Crystal  Space group  Case  Functional  Calculated band-gap energy [eV]  expt.
TiCr5  C2/m  -  OFR2  0.0  -
BaMgZrSe4  P4/nbm  +2.4% isotropic strain within the (001) plane  DSH  4.2  -
PtCu2Al  F-43m  -  vdW-DF3-opt1  0.0  -
BaCaTiSnO6  F-43m  -  HISS  5.7  -
Al7As5Sb2  R3m  at 6 GPa  HISS  1.1  -
Ba2Nb2O7  C2/m  +3% uniaxial strain along [010]  evGW0@r²SCAN  6.0  -
BaSb2B2O7  R32  -  B1WC  3.4  -
MgMoCu2  P4/mmm  -  TM  0.0  -
MoAu  Pmmn  at the lattice parameters of TaAu  HSE06  0.0  -
HgZn4Te5  R3m  -1.5% strain applied along the [1-100] axis  r2SCAN  0.8  -
Mg2PtO4  Cmmm  -  WC  2.0  -
ZnTe  P6422  +6.75% shear strain between [0001] and [1-100]  r²SCANh  1.5  unstrained ZnTe (zinc blende, F-43m): band gap 2.25 eV
CaLaIrCu  P3m1  -  PBEsol  0.0  -
BeZnTeSe  Pmc2_1  -  evGW@r²SCAN  3.1  -
GeSbS3  R-3  at the lattice parameters of GeSbSe3  rVV10  0.4  -
TiGeAs  I4mm  -  PBEsol  0.0  -
TiTaMoRh  F-43m  -  HSEsol  0.0  -
Ta2WTiC4  Amm2  -  BEEF-vdW  0.0  -
Zn5Se3STe  Cm  -1% isotropic strain within the (001) plane  HSE06  2.0  -
B3N2P  I-4m2  at 10 GPa  HSE06  2.3  -
PbGe3Si  Imm2  -3% strain applied along the [010] axis  HSE06  0.0  -
SiO2  Ibam  -  r²SCAN+D4  6.4  SiO2 (phase not stated): band gap 9.0 eV (indirect)
Pd2CuSn  I4/mmm  (010) biaxial strain, ε∥ = -4.5%, ε⊥ = 0  PBEsol  0.0  -
Heusler FeCo2Ge  Fm-3m  -  TM  0.0  -